compound	space group	functional	remark	result
Ti6AlSi	P-6m2, No. 187	DFT-PBEsol	-	frequency of the lowest Γ-point optical mode (negative values denote imaginary frequencies) 123.2 cm⁻¹
LaMnGa	P4/nmm, No. 129	DFT-r2SCAN	not the ground state; doubtful	G_Hill 30.09 GPa; Hill-averaged Young's modulus 75.97 GPa; c11 114.3 GPa; c12 19.37 GPa; c13 36.53 GPa; c33 71.30 GPa